{"compound": "HfO2", "space_group": "Pca21", "system": "C on O's site next to N on O's site, charge -1, at a 4-fold site of O, C1 symmetry", "method": "r²SCAN", "d(C–N) at the defect [Å]": 1.620, "net μ_spin [μ_B]": 0}
{"compound": "h-BN", "space_group": "P63/mmc", "system": "C on B's site next to a vacancy of B, at the measured lattice, charge 0, Cs symmetry", "method": "HSE", "length of the shortest C–N bond at the defect center [Å]": 1.297}